Computed values

a bilayer of H-WSTe (Te-W-S from the bottom) on MoSe2 in AbA AcA stacking, sites lettered from the bottom, anions in capitals, strained to a common lattice by optB86b-vdW (remark: not checked against measurements; sensitive to the choice of valence shells) → ΔE_tot w.r.t. AbA BaB stacking 81.63 meV per unit cell, interlayer separation measured between the facing planes of atoms 3.921 Å
bilayer of WSSe (S-W-Se from the bottom) in AbA AcA stacking, site letters run upward through the stack, cations lowercase and anions uppercase by r2SCAN+rVV10 (remark: not checked against measurements) → ΔE_tot w.r.t. AbA BaB stacking 69.50 meV per unit cell, interlayer separation measured between the facing planes of atoms 3.766 Å, electrostatic potential jump from the vacuum below to the vacuum above 1393.0 mV